First-principles data

| Compound | Space group | Case | Functional | Remark | Result |
|---|---|---|---|---|---|
| Nb2W (001) | I4/mmm | 4.9 Å slab | PBEsol | - | surface energy 2.70 J/m² |
| Ta3Nb5C6Si2 | P3m1 | W substituting for Ta (site 3 of 3), 11.1% W | HSE06 | doubtful | density of states within about 0.4 eV of the Fermi level 0.309 states/eV per atom |
| Zr8SeS3 | Imm2 | - | r2SCAN | - | mean distance from Se to its 6 nearest neighbours 2.730 Å |
| CoPd3 (110) | P4/mmm | 3.8 Å slab | HSE06 | - | net magnetic moment 0.85 μB per atom |
| Si4CGe3 | Pmm2 | N_{C}, 1 out of 4 | r2SCAN | - | lattice constant a 3.766 Å; lattice constant b 7.432 Å; lattice constant c 5.178 Å; mean distance from the doped site to its 4 nearest neighbours 2.151 Å; change in volume per atom 0.544 % |
| InCu5Ga2 | I4/mmm | - | HISS | doubtful: it includes the strain energy of another functional's geometry | energy of mixing from In3Ga and Cu3Ga in the Pm-3m structure 47.24 meV/atom |
| Pt6Cu5Al | Cmmm | (010) surface, 11.7 Å film | r2SCAN+SOC | - | density of states within about 0.2 eV of the Fermi level 0.489 states/eV per atom |
| Y7FeI12 | R-3 | Zr_{Y} (6-fold site), 1 out of 14 | PBEsol+DMFT | - | largest lasting moment of a d shell in the paramagnet 0.000 μB; largest instantaneous moment of a d shell 1.663 μB |